DFT results

Task: estimate the r²SCAN result for W<sub>2</sub>N (P6<sub>3</sub>/mmc, hexagonal).
Answer: electronic density of states near the Fermi level (within about 0.4 eV) 0.504 states/eV per atom

Task: estimate the HSE result for Pb<sub>Sb</sub> in Sc<sub>4</sub>CSb<sub>2</sub> (I4/mmm, tetragonal) (sublattice concentration 1/10).
Answer: electronic density of states near the Fermi level (within about 0.4 eV) 0.608 states/eV per atom